Calculated properties

Crystal & Space group & System & Theory & Remark & Result \\
\hline
Li$_{3}$LaNb$_{4}$O$_{12}$ & Im$\bar{3}$ & zirconium substitutional on niobium (ZrNb), 1 in 8 & PET-OMat-S (machine-learned potential) & - & energy of substitution -2.54 eV \\
RbCuTe$_{3}$(001) & C2/c & 15.4 Å film & DFT-r2SCAN & - & specific surface energy 0.25 J/m2 \\
MgNiSi & Pnma & (010) surface, 9.9 Å film & DFT-r2SCAN & - & specific surface energy 1.54 J/m2 \\
TaCo3Al2 & P4/mmm & - & LDA (VWN) & doubtful: the average over energy may be far from the value at the Fermi level itself, and can even change the other way & electronic DOS in a window of about ±0.4 eV centered on the Fermi energy 0.587 states/eV per atom \\
CaSn$_{2}$ & R$\bar{3}$m & - & DFT-r2SCAN & - & unit-cell parameter a 4.486 Å; length of lattice vector c 31.84 Å \\
CoCuSn4 & R-3m & (11-20) surface, 8.8 Å film & DFT-HSE06 & doubtful: it includes the strain energy of another functional's geometry & specific surface energy 0.66 J/m2 \\
KAgCO$_{3}$ & Ibca & gallium substitutional on carbon (GaC), 1 in 4 & DFT-HSE06 & doubtful: the run may have ended in a false, metastable or unconverged electronic or spin state & energy of substitution 3.43 eV \\
CrGe(10$\bar{1}$0) & P6/mmm & 14.3 Å film & HISS & - & work function Φ 4.25 eV \\
ordered HgSe$_{0.125}$S$_{0.375}$Te$_{0.5}$ & C2 & - & Stillinger-Weber (force field) & - & shear sound speed (polycrystalline) 1.444 km s⁻¹; Debye temperature derived from elastic moduli 156.5 K \\
Hf3S4Te2 & P3m1 & neutral Hf vacancy (site 1 of 3), 36-atom cell, from the pure elements & rVV10 & doubtful: the cell, or its vacuum, may be too small for this result & formation enthalpy 4.17 eV \\
HfZrPtSe6 & Cm & Cr substituting for Pt, 25% Cr & vdW-DF-C09 & doubtful: the moment doesn't fit the electron count, so bands are partly filled on this k-mesh & total spin moment m$_{s}$ of the cell 2.718 Bohr magnetons; maximum local spin moment 2.731 Bohr magnetons \\
MgAg$_{2}$TiS$_{4}$(100) & I$\bar{4}$ & 14.1 Å film & DFT-HSE06 & - & ionization energy 6.56 eV \\
Sr$_{2}$ZnNBi(010) & P2$_{1}$/m & 4.2 Å film & DFT-r2SCAN & - & ionization energy 2.53 eV \\
WPt$_{3}$(100) & Pmmn & 9.1 Å film & r²SCAN+SOC & - & electronic DOS in a window of about ±0.2 eV centered on the Fermi energy 0.708 states/eV per atom \\
NaSr$_{2}$Pb$_{2}$B$_{3}$N$_{6}$ & Fmmm & - & WC & - & computed electronic band gap 0.81 eV \\
Mg2Rh & Cmcm & (110) surface, 12.4 Å film & DFT-PBEsol & - & work function Φ 3.63 eV \\
HfTa$_{2}$NbN$_{4}$(11$\bar{2}$0) & P3m1 & 6.0 Å film & DFT-r2SCAN & - & average nearest-neighbor distance ⟨d$_{NN}$⟩ 2.069 Å; slab thickness d between the centres of the outermost atoms 4.558 Å; minimum nearest-neighbour distance 1.976 Å \\
Cd$_{3}$STe$_{2}$ & P3m1 & neutral sulfur monovacancy (VS) (site 1 of 2), 48-atom cell, from the pure elements & DFT-r2SCAN & - & formation enthalpy 2.84 eV \\
ordered BaIn$_{2.5}$Ga$_{1.5}$ & C222 & zinc substitutional on indium (ZnIn) (site 2 of 4), 1 in 15 & vdW-DF2 & - & electronic DOS in a window of about ±0.4 eV centered on the Fermi energy 0.320 states/eV per atom \\
Mn2YPN & Cmcm, No. 63 & - & BEEF-vdW & - & electronic DOS in a window of about ±0.4 eV centered on the Fermi energy 0.763 states/eV per atom; spin polarization around the Fermi energy -17.50 %; maximum local spin moment 0.663 Bohr magnetons \\
wurtzite SiC & - & rhenium substitutional on silicon (ReSi), 1 in 36 & DFT-r2SCAN & - & unit-cell parameter a 3.086 Å; length of lattice vector c 5.058 Å; mean dopant–neighbour distance over the 4 closest atoms 2.006 Å; ΔV/V (per-atom volumes) 0.892 % \\
V6WMo & Amm2 & neutral H interstitial, 32-atom cell, from the pure elements & DFT-PBEsol & - & formation enthalpy -0.28 eV \\
BiF$_{3}$(0001) & P$\bar{3}$c1 & 10.7 Å film & HISS & - & EA 2.93 eV \\
Cd$_{2}$SiF$_{8}$ & C2/m & - & PET-MAD-S 1.6+D3(BJ) (machine-learned potential) & - & bulk modulus B 71 GPa \\